## Ti3MnFe4Co4Si4 (Fm-3m, #225)
r2SCAN meta-GGA results
shear modulus: 104 GPa
Young's modulus: 273 GPa

## TiFeZn (P3m1)
r2SCAN meta-GGA results
shear modulus: 68 GPa
Young's modulus: 173 GPa